formula	symmetry	case	theory	remark	density of states within about 0.4 eV of the Fermi level [states/eV per atom]
TaW3S7Se	Pm	neutral Se-on-W antisite (next to 5 S and 1 Se), 24-atom cell	r²SCAN+SOC	-	0.339
MgNiIn₅	P4/mmm	-	DFT (r2SCAN)	-	0.402
Sc₃Zr₃FeBi₂	P6̄2m	-	MGGAC	doubtful: the cells may differ in a second way, such as a distortion that only some of them made, so their differences needn't come from the stated change	1.070
Nb3Cr	Fm-3m	neutral Cr vacancy, 32-atom cell	DFT (r2SCAN)	-	1.190